Task: estimate the HSE12s+SOC result for InAg2Bi (Pm) (at 8 GPa).
Answer: calculated band gap 0.0 eV

Q: What does HSE06+D3(BJ) give for HfSeTe (P63mc) (remark: doubtful: the gap is so narrow that the bands may be crossed or inverted)?
A: The calculated band gap is 0.1 eV.

Q: What does HSE06 give for KNa4CuO2Se (P4/mmm) (+3% uniaxial strain along [001])?
A: The calculated band gap is 2.7 eV.

Q: What does PBEsol+DMFT give for Al6MnReRh4 (I4/mmm)?
A: The calculated band gap is 0.0 eV.

Task: estimate the HSE06 result for Ag2PtF6 (R-3) (+0.75% shear strain between [1-100] and [0001]) (remark: doubtful: it relaxed to a cell whose proportions differ from the given one's by over 8%).
Answer: calculated band gap 4.4 eV

Q: What does GW (G0W0@HSE06) give for KTlS (P3m1)?
A: The calculated band gap is 2.8 eV.

Q: What does HSE06 give for CaF6Sn (P312)?
A: The calculated band gap is 8.0 eV.

Q: What does PBEsol give for Al2GeO6Zn (R3) (lattice fixed to that of Sc2ZnGeO6)?
A: The calculated band gap is 2.5 eV.

Q: What does r²SCAN+SOC give for CdHgMg2Te6Zn2 (P2) (-2.4% isotropic strain within the (001) plane)?
A: The calculated band gap is 0.7 eV.

Q: What does HSE06 give for VS (Pnma) (+1% biaxial strain in the (001) plane)?
A: The calculated band gap is 0.0 eV.

Q: What does rSCAN give for niobium carbide (P-62m)?
A: The calculated band gap is 0.0 eV.
As measured, NbC (NaCl type, Fm-3m) has a band gap of 0 eV (a metal, no gap).

Q: What does HSE06 give for CuPt2Y (P4/mmm)?
A: The calculated band gap is 0.0 eV.

Q: What does SOGGA give for YAgCuIn (Imm2)?
A: The calculated band gap is 0.0 eV.

Task: estimate the HSE06 result for Ir2ScTi (Cmmm).
Answer: calculated band gap 0.0 eV

Task: estimate the HSE06 result for AuCuPd (I4mm).
Answer: calculated band gap 0.0 eV

Q: What does r²SCAN give for AsPZn (C2)?
A: The calculated band gap is 0.9 eV.